Simulation summary

formula; symmetry; method; result
GaSeBr; R3m, #160; derived from a calculation of effective masses (r2SCAN on HSE06+D3's structure, without spin-orbit coupling); mean in-plane m_e* (r²SCAN) 0.16 m₀
Ti3Te4; P6_3/m, #176; GGA-PBEsol; V/N 25.3 Å3/atom